Calculated properties

transition-state theory on ωB97M-V//r2SCAN+rVV10 predicts that the reaction O-H* + Hf(NMe2)4 → O-Hf(NMe2)3* + HNMe2 (Hf(NMe2)4 = tetrakis(dimethylamido)hafnium) at a full inhibitor layer of bis(dimethylamino)dimethylsilane (bound by SiMe2(NMe2)2 + H* → SiC4H12N* + C2H7N; 0.7 per nm²) on methylated amorphous SiO2 (a model of SiOCH), with 2.8 Si-CH3 and 1.4 OH per nm² (1.45 nm² cell, gas at 10 Pa) (remark: not checked against measurements; from a constrained structure, not a true saddle; one patch of a glass that a learned potential made; the slab may have a lower form; the top may be a constrained point on the way into the layer; with estimated vibrations) has an Arrhenius activation energy for reaction from the adsorbed state (250 °C) of 0.61 eV, a lg(k/s⁻¹) for the reaction starting from the adsorbed state, 250 °C of 4.0, a common logarithm of the rate coefficient for the reverse process (per second) at 250 °C of -2.9 and a log10 of the reactive uptake coefficient at 250 °C of -7.3.

transition-state theory on r2SCAN+rVV10 predicts that the reaction MoO2Cl2 → MoO2Cl* + Cl* at a full inhibitor layer of acetic acid (bound by AcOH → C2H3O2* + ½ H2; 7.6 per nm²) on clean Ru(0001) (supercell area 1.57 nm², p_gas = 10 Pa) (remark: not checked against measurements; the adsorbed precursor is ionized, so this holds only at about one per cell; the inhibitors move aside, over an unknown barrier; with estimated vibrations) has an Arrhenius activation energy for reaction from the adsorbed state (400 °C) of 1.42 eV, a log10 of the forward prefactor in s⁻¹ at 400 °C, with the adsorbed state as the initial state of 12.3, a lg(k/s⁻¹) for the reaction starting from the adsorbed state, 400 °C of 1.6 and a lg(rf / s⁻¹) per site, reverse reaction excluded, T = 400 °C of -6.4.

transition-state theory on r2SCAN+rVV10 gives the reaction O-H* + Hf(MeCp)2Me(OMe) → O-Hf(MeCp)2(OMe)* + CH4 (Hf(MeCp)2Me(OMe) = methoxo(methyl)bis(methylcyclopentadienyl)hafnium) on non-crystalline Al2O3 with 7.2 surface OH groups per square nanometer (supercell area 2.22 nm², p_gas = 10 Pa) (remark: this method missed its lab check on sticking probabilities; includes a rearrangement of the surface; one patch of a glass that a learned potential made; the slab has a lower form) an Arrhenius activation energy for reaction from the adsorbed state (250 °C) of 0.56 eV, a log10 of the forward prefactor in s⁻¹ at 250 °C, with the adsorbed state as the initial state of 13.2 and a lg(k/s⁻¹) for the reaction starting from the adsorbed state, 250 °C of 7.8.

transition-state theory on ωB97M-V//r2SCAN+rVV10 predicts that the reaction N-H* + Ti(NMe2)4 → N-Ti(NMe2)3* + HNMe2 (Ti(NMe2)4 = tetrakis(dimethylamido)titanium) at a full inhibitor layer of acetic acid (bound by AcOH + NH2* → C2H3O2* + NH3; 4.3 per nm²), less one molecule per cell, on amorphous Si3N4 with 4.3 NH2 and 4.3 NH per nm² (1.16 nm² cell, gas at 10 Pa) (remark: not checked against measurements; from a constrained structure, not a true saddle; its edge-sharing tetrahedra may be unusually reactive; one patch of a glass that a learned potential made; the slab has a lower form; with estimated vibrations) has an Arrhenius activation energy for reaction from the adsorbed state (250 °C) of 0.94 eV, a lg(k/s⁻¹) for the reaction starting from the adsorbed state, 250 °C of 1.8, a common logarithm of the rate coefficient for the reverse process (per second) at 250 °C of 8.5 and a log10 of the reactive uptake coefficient at 250 °C of -8.5.

transition-state theory on HSE06-D3(BJ)//r2SCAN+rVV10 predicts that the reaction O-H* + HfCl4 → O-HfCl3* + HCl at a full inhibitor layer of butanethiol (bound by BuSH + OH* → C4H9S* + H2O; 3.3 per nm²), less one molecule per cell, on non-crystalline HfO2 with 6.7 surface OH groups per square nanometer (supercell area 1.19 nm², p_gas = 10 Pa) (remark: not checked against measurements; an unconfirmed saddle; one patch of a glass that a learned potential made; with estimated vibrations) has an Arrhenius activation energy for reaction from the adsorbed state (250 °C) of 0.91 eV, a lg(k/s⁻¹) for the reaction starting from the adsorbed state, 250 °C of 4.4, a common logarithm of the rate coefficient for the reverse process (per second) at 250 °C of 8.9 and a log10 of the reactive uptake coefficient at 250 °C of 0.0.

transition-state theory on r2SCAN+rVV10 predicts that the reaction Mo(NMe2)4 → C8H23MoN4* + H* (by C-H scission; Mo(NMe2)4 = tetrakis(dimethylamido)molybdenum) at a full inhibitor layer of acetylacetone (enol) (bound by Hacac → C5H7O2* + ½ H2; 2.7 per nm²), less one molecule per cell, on clean W(110) (supercell area 1.48 nm², p_gas = 10 Pa) (remark: not checked against measurements; an unconfirmed saddle; with estimated vibrations) has an Arrhenius activation energy for reaction from the adsorbed state (250 °C) of 0.54 eV, a log10 of the forward prefactor in s⁻¹ at 250 °C, with the adsorbed state as the initial state of 8.6, a lg(k/s⁻¹) for the reaction starting from the adsorbed state, 250 °C of 3.4, a common logarithm of the rate coefficient for the reverse process (per second) at 250 °C of -1.5 and a log10 of the reactive uptake coefficient at 250 °C of -5.4.

transition-state theory on optB88-vdW//r2SCAN+rVV10 predicts that the reaction Mo(C6H6)2 → C12H11Mo* + H* (by C-H scission) at a full inhibitor layer of bis(dimethylamino)dimethylsilane (bound by SiMe2(NMe2)2 → SiC6H17N2* + ½ H2; 2.0 per nm²) on clean Mo(110) (supercell area 1.54 nm², p_gas = 10 Pa) (remark: not checked against measurements; an unconfirmed saddle; the inhibitors move aside, over an unknown barrier; with estimated vibrations) has an Arrhenius activation energy for reaction from the adsorbed state (250 °C) of 1.73 eV, a lg(k/s⁻¹) for the reaction starting from the adsorbed state, 250 °C of -5.0 and a common logarithm of the rate coefficient for the reverse process (per second) at 250 °C of 6.4.

transition-state theory on r2SCAN+rVV10 gives the reaction [I]* + HfCl4 → Cl* + [I]HfCl3 at a full inhibitor layer of iodoethane (bound by EtI → C2H5* + I*; 2.7 per nm²) on clean Cu(111) (supercell area 1.48 nm², p_gas = 10 Pa) (remark: not checked against measurements; from a constrained structure, not a true saddle; the products lie above the transition state; the top may be a constrained point on the way into the layer; with estimated vibrations) an Arrhenius activation energy for reaction from the adsorbed state (250 °C) of 0.34 eV, a log10 of the forward prefactor in s⁻¹ at 250 °C, with the adsorbed state as the initial state of 12.4, a lg(k/s⁻¹) for the reaction starting from the adsorbed state, 250 °C of 9.2 and a log10 of the reactive uptake coefficient at 250 °C of -9.2.